Al3 As4 In3 P2 [P3m1], (0001)-plane biaxial strain: -1.5% / HSE / lattice constant a 4.047 Å / lattice parameter c 20.40 Å / theoretical density 4.517 g/cm3 / ⟨d_NN⟩ 2.471 Å / minimum first-shell distance around In 2.554 Å / longest In–X distance (X = first-shell neighbor) 2.631 Å
Bi1 Se3 Sn1 [R-3] / HSE06+D3 / lattice constant a 7.023 Å / lattice parameter c 20.98 Å / theoretical density 6.277 g/cm3 / ⟨d_NN⟩ 2.629 Å / minimum first-shell distance around Bi 2.954 Å / longest Bi–X distance (X = first-shell neighbor) 3.001 Å
tetragonal Zn3P2, at a pressure of 10 GPa / r²SCAN / lattice constant a 7.758 Å / lattice parameter c 10.92 Å / theoretical density 5.217 g/cm3 / ⟨d_NN⟩ 2.284 Å / minimum first-shell distance around Zn 2.267 Å / longest Zn–X distance (X = first-shell neighbor) 2.476 Å [measured: Zn3P2 (P42/nmc) at ambient pressure: density = 4.485 g/cm³ (300 K, pycnometry); Zn3P2 (Zn3P2 type, P42/nmc) at ambient pressure: a = 8.11, c = 11.47 Å]
Ca1 Pb1 Sn1 Sr1 Te4 [P2/m], uniaxial [010] strain of +1% / HSE / lattice constant a 7.944 Å / length of lattice vector b 4.639 Å / lattice parameter c 7.987 Å / theoretical density 5.772 g/cm3 / ⟨d_NN⟩ 3.229 Å / minimum first-shell distance around Pb 3.293 Å
Ga8P4As3Sb [P3m1], +1% uniaxial strain along [11-20] / r²SCAN / lattice constant a 3.957 Å / lattice parameter c 26.11 Å / theoretical density 4.791 g/cm3 / ⟨d_NN⟩ 2.403 Å / avg. transverse strain ε_T -0.234 %
Ti8Si2C3N [Cm] / r²SCAN / lattice constant a 10.33 Å / length of lattice vector b 3.133 Å / lattice parameter c 10.84 Å / theoretical density 4.630 g/cm3 / ⟨d_NN⟩ 2.171 Å / lattice parameter β (conventional cell) 90.09 °
Pd2 Pt1 Zn6 [C2/m], (001)-plane biaxial strain: -1.5% / r²SCAN / lattice constant a 8.800 Å / length of lattice vector b 3.813 Å / lattice parameter c 8.065 Å / theoretical density 10.60 g/cm3 / ⟨d_NN⟩ 2.586 Å / minimum first-shell distance around Pd 2.570 Å
Re1 V1 [Imma] / r²SCAN / lattice constant a 3.022 Å / length of lattice vector b 4.240 Å / lattice parameter c 8.634 Å / theoretical density 14.24 g/cm3 / ⟨d_NN⟩ 2.604 Å / d_min(Re–any atom) 2.604 Å